Computed values

Calculations on Ag7CuRh6 in Amm2, #38 with GGA-PBEsol yield a total magnetic moment per atom of 0.04 μ_B/atom.

Calculations on a neutral Cd vacancy (site 2 of 2) in Cd3ZnO4 in Cmmm (32-atom cell) with r²SCAN yield an average outward breathing displacement of the defect's nearest neighbours of 0.132 Å and a largest atomic shift in the host crystal of 0.159 Å.

With WC, we obtain for the (010) surface plane of BiCuBaTe3 in P21/m, #11 (film thickness 13.2 Å) a calculated smallest valence-to-conduction band gap at the same k-point of 0.833 eV.

With GGA-PBEsol, we obtain for a neutral Ge vacancy (site 4 of 10) in SnGe10Si in Cm (36-atom cell, from the pure elements) (remark: doubtful) an energy of formation of 2.14 eV.

With PET-MAD-S 1.6 (machine-learned potential), we obtain for the (100) surface of WMoC in Pca21 (12.1 Å film) a γ_surf of 3.31 J/m2.

With r²SCAN, we obtain for a vanadium-for-nickel substitution in L12 SnNi3 (1 in every 24 substituted) a cell parameter a of 3.704 Å, a ⟨dNN⟩ (dopant site, 12-fold coordination) of 2.638 Å and a volumetric strain based on volume per atom of 1.291 %.

Calculations on neutral Va_{O} (next to 3 Ga and 1 In) in Ga4InCuO8 in F-43m, #216 (28-atom host supercell, chemical potentials taken from the elemental phases) with GGA-PBEsol yield an energy of formation of 3.82 eV.

Calculations on a film with its surfaces parallel to the (110) planes of Zr4N (about 11 Å thick, with hafnium in place of the outermost zirconium) with GGA-PBEsol yield a work function of 3.34 eV.

In the lab, MoFeO4 (phase not stated) shows a formation enthalpy of -1074 kJ/mol, or -1.855 eV/atom. With GGA-PBEsol, we obtain for wolframite-type MoFeO4 a formation energy from the elements of -1.71 eV atom⁻¹.

Calculations on the (010) surface plane of Ir3Y2LaMg3 in Amm2, #38 (film thickness 18.8 Å) with r²SCAN yield a density of states within about 0.2 eV of the Fermi energy of 0.448 states/eV per atom.

With r²SCAN, we obtain for neutral Va_{Y} in Sc2LuYO6 in R3, #146 (40-site supercell) a total magnetization of the cell of 3 μB and a maximum atom-resolved spin moment of 0.617 μB.

Calculations on the (100) surface plane of Al3AsSb2 in I-4m2, #119 (film thickness 8.5 Å) with r²SCAN yield an electron affinity (EA) of 4.09 eV.

With LDA, we obtain for TiCoScSi2 in C2/m, #12 a density of states within about 0.4 eV of the Fermi energy of 0.676 states/eV per atom.

Calculations on Zr18Mo6PdRh11 in P-31m with GGA-PBEsol yield a density of states within about 0.4 eV of the Fermi energy of 0.603 states/eV per atom.

Calculations on Hg3Cd3SeTe5 in P3m1, #156 with SG4 yield a formation energy from the elements of -0.23 eV atom⁻¹.

With HSE, we obtain for the (110) surface plane of ordered Ga0.5Al0.5Sb in I-42d, #122 (film thickness 4.3 Å) a calculated energy gap of 1.78 eV.

With HSE, we obtain for Ru3Ge7 in Im-3m a density of states within about 0.4 eV of the Fermi energy of 0.336 states/eV per atom.

With GGA-PBEsol, we obtain for C_{O} in ceria (CeO2) (1 in every 32 substituted) a total magnetization of the cell of 2 μB.

With PBEsol+DMFT, we obtain for Ag_{Mn} in stannite-type InMn2CuSe4 in I-42m, #121 (1 in every 8 substituted) a maximum PM-phase persistent d-shell moment of 4.783 μB and a largest instantaneous d-shell magnetic moment of 4.806 μB.

Calculations on neutral Va_{Sr} in Ga3PtSr3Ge2 in P31m, #157 (27-site supercell) with r²SCAN yield a density of states within about 0.4 eV of the Fermi energy of 0.364 states/eV per atom.

Calculations on the (10-10) surface plane of Al2Ir3Mn in P-3m1, #164 (film thickness 11.0 Å) with HSE (remark: doubtful: it includes the strain energy of another functional's geometry) yield a γ_surf of 2.82 J/m2.

Calculations on the (100) surface plane of Ru2YbSi2 in I4/mmm, #139 (film thickness 6.2 Å) with HSE (remark: doubtful) yield a density of states within about 0.2 eV of the Fermi energy of 0.399 states/eV per atom.

With MACE-MPA-0 (machine-learned potential), we obtain for In_{Si} in Ni3RuSi8 in Fmmm, #69 (1 in every 16 substituted) a substitution energy of 0.96 eV.

Calculations on a sheet of Ag2TcBr6 in R-3 (2 layers) with rVV10 yield a density of states within about 0.2 eV of the Fermi energy of 1.137 states/eV per atom.